Simulation summary

- dried amorphous SiO2 substrate with exposed, strained silicon sites and 1.4 × 10¹⁴ free OH groups per cm², C atom (in CF2; bonded to 2 F, and to O and Si of the surface) of reacted CF2 (inserted into a surface Si-O bond), adsorbed at a surface density of 0.69 × 10¹⁴ per cm²: r²SCAN+rVV10 (remark: one small patch, and a learned potential made the glass; the surface is metastable, as it has a lower form; other products may be lower) minimum bond distance r_min(C–F) 1.36 Å, longest C–F bond 1.37 Å, C(adsorbate)-O(surface) bond distance 1.37 Å, C(adsorbate)-Si(surface) bond distance 1.93 Å, height above the topmost non-hydrogen atom of the adsorbate-free surface -0.7 Å